Calculated properties

When the reaction OH* + BuPO3H2 → O2P(OH)Bu* + H2O (BuPO3H2 = butylphosphonic acid) on amorphous SiO2 with 4.1 OH per nm² (1.45 nm² cell, gas at 10 Pa) is calculated with transition-state theory on optB88-vdW//r2SCAN+rVV10 (remark: not checked against measurements; one patch of a glass that a learned potential made; the slab has a lower form), the E_a,des of the gaseous product at 250 °C (Arrhenius) is 0.31 eV and the base-10 logarithm of the product desorption rate constant in s⁻¹ at 250 °C is 12.7.
When the reaction Cl* + aniline → NHPh* + HCl on Si(100)-(2×1), with one Cl on each dimer atom (1.18 nm² cell, gas at 10 Pa) is calculated with transition-state theory on optB88-vdW//r2SCAN+rVV10 (remark: not checked against measurements), the E_a,des of the gaseous product at 250 °C (Arrhenius) is 0.17 eV and the base-10 logarithm of the product desorption rate constant in s⁻¹ at 250 °C is 11.9.
When the reaction N-H* + Hf(NMe2)4 → N-Hf(NMe2)3* + HNMe2 (Hf(NMe2)4 = tetrakis(dimethylamido)hafnium) on amorphous Si3N4 slab terminated by F (4.3 per nm²) and NH (4.3 per nm²) (supercell area 1.16 nm², p_gas = 10 Pa) is calculated with transition-state theory on optB88-vdW//r2SCAN+rVV10 (remark: not checked against measurements; its edge-sharing tetrahedra may be unusually reactive; one patch of a glass that a learned potential made; the slab has a lower form; with estimated vibrations), the E_a,des of the gaseous product at 250 °C (Arrhenius) is 0.85 eV and the base-10 logarithm of the product desorption rate constant in s⁻¹ at 250 °C is 9.4.
When the reaction [C2H5O]* + MoCl5 → Cl* + [C2H5O]MoCl4 at a full inhibitor layer of ethanol (bound by EtOH + OH* → C2H5O* + H2O; 4.7 per nm²) on a-Ta2O5 slab with 4.7 surface OH per nm² (supercell area 1.27 nm², p_gas = 10 Pa) is calculated with transition-state theory on r2SCAN+rVV10 (remark: not checked against measurements; in the adsorbed product the ligand only bridges to the surface; one patch of a glass that a learned potential made; the slab has a lower form; with estimated vibrations), the E_a,des of the gaseous product at 400 °C (Arrhenius) is 0.97 eV, the log₁₀ of the Arrhenius prefactor for desorption of the gaseous reaction product, in s⁻¹, at 400 °C is 18.4 and the base-10 logarithm of the product desorption rate constant in s⁻¹ at 400 °C is 11.2.
We ran transition-state theory on rev-vdW-DF2//r2SCAN+rVV10 on the reaction MoOCl3* + H2 → MoHOCl2* + HCl on OH-terminated a-HfO2 (6.7 groups/nm²) with MoOCl4 dissociatively chemisorbed as MoOCl3* + Cl* (supercell area 1.19 nm², p_gas = 10 Pa) (remark: not checked against measurements; one patch of a glass that a learned potential made; other bonds change too; the precursor's own reaction is doubtful; the reference surface relaxed to a lower form) and found that its E_a,des of the gaseous product at 250 °C (Arrhenius) is 0.22 eV and its base-10 logarithm of the product desorption rate constant in s⁻¹ at 250 °C is 12.9.
When the reaction O-H* + SiMe2(NMe2)2 → O-SiMe2(NMe2)* + HNMe2 (SiMe2(NMe2)2 = bis(dimethylamino)dimethylsilane) on Cu2O(100) with 5.6×10¹⁴ cm⁻² bridging OH (copper native oxide model) (supercell area 1.43 nm², p_gas = 10 Pa) is calculated with transition-state theory on optB88-vdW//r2SCAN+rVV10 (remark: not checked against measurements), the E_a,des of the gaseous product at 250 °C (Arrhenius) is 0.38 eV and the base-10 logarithm of the product desorption rate constant in s⁻¹ at 250 °C is 12.1.
We ran transition-state theory on optB88-vdW//r2SCAN+rVV10 on the reaction OH* + Si(nBu)(OH)3 → C4H11O3Si* + H2O (Si(nBu)(OH)3 = butyltrihydroxysilane) on a-Al2O3 slab with 7.2 surface OH per nm² (supercell area 1.11 nm², p_gas = 10 Pa) (remark: not checked against measurements; one patch of a glass that a learned potential made; the slab has a lower form; with estimated vibrations) and found that its E_a,des of the gaseous product at 250 °C (Arrhenius) is 0.85 eV and its base-10 logarithm of the product desorption rate constant in s⁻¹ at 250 °C is 8.0.
We ran transition-state theory on ωB97M-V//r2SCAN+rVV10 on the reaction OH* + BuSH → SBu* + H2O (BuSH = butanethiol) on hydroxylated hexagonal La2O3(0001) (10.0 OH/nm²) (supercell area 1.20 nm², p_gas = 10 Pa) (remark: not checked against measurements; an upper limit; the slab has a lower form; the surface has many forms, and lower ones may exist) and found that its E_a,des of the gaseous product at 250 °C (Arrhenius) is 0.66 eV and its base-10 logarithm of the product desorption rate constant in s⁻¹ at 250 °C is 9.9.
We ran transition-state theory on r2SCAN+rVV10 on the reaction [C5HF6O2]* + Ru(tmm)(CO)3 → [C5HF6O2]Ru(tmm)(CO)2* + CO (Ru(tmm)(CO)3 = tricarbonyl(trimethylenemethane)ruthenium) at a full inhibitor layer of hexafluoroacetylacetone (enol) (bound by Hhfac → C5HO2F6* + ½ H2; 2.7 per nm²) on clean (111) surface of copper (supercell area 1.48 nm², p_gas = 10 Pa) (remark: not checked against measurements; the separated products may be too high; with estimated vibrations) and found that its E_a,des of the gaseous product at 250 °C (Arrhenius) is 0.23 eV, its log₁₀ of the Arrhenius prefactor for desorption of the gaseous reaction product, in s⁻¹, at 250 °C is 14.0 and its base-10 logarithm of the product desorption rate constant in s⁻¹ at 250 °C is 11.9.
We ran transition-state theory on ωB97M-V//r2SCAN+rVV10 on the reaction OH* + AcOH → OAc* + H2O (AcOH = acetic acid) on native oxide of molybdenum, modeled as amorphous MoO3 with 4.1 OH per nm² (supercell area 1.46 nm², p_gas = 10 Pa) (remark: not checked against measurements; one patch of a glass that a learned potential made) and found that its E_a,des of the gaseous product at 250 °C (Arrhenius) is 0.43 eV and its base-10 logarithm of the product desorption rate constant in s⁻¹ at 250 °C is 12.5.
When the reaction C6H11O* + H2 → C6H12O + H* at a full inhibitor layer of 3-hexyne (bound by hexyne + H* → C6H11*; 3.0 per nm²) on hydroxylated m-ZrO2(-111) with 4.5 × 10¹⁴ bridging OH/cm² (supercell area 1.33 nm², p_gas = 10 Pa) is calculated with transition-state theory on rev-vdW-DF2//r2SCAN+rVV10 (remark: r2SCAN+rVV10 missed its lab check on layers' densities and losses), the E_a,des of the gaseous product at 250 °C (Arrhenius) is 0.69 eV and the base-10 logarithm of the product desorption rate constant in s⁻¹ at 250 °C is 12.7.
We ran transition-state theory on optB88-vdW//r2SCAN+rVV10 on the reaction N-H* + Ru(EtCp)(NC4H4) → N-Ru(EtCp)* + pyrrole (Ru(EtCp)(NC4H4) = (ethylcyclopentadienyl)(pyrrolyl)ruthenium) on AlN(0001) with three NH2 and one NH3 per four surface Al atoms (supercell area 1.00 nm², p_gas = 10 Pa) (remark: not checked against measurements; other bonds change too; the polar slab has an unscreened field) and found that its E_a,des of the gaseous product at 250 °C (Arrhenius) is 0.58 eV and its base-10 logarithm of the product desorption rate constant in s⁻¹ at 250 °C is 10.2.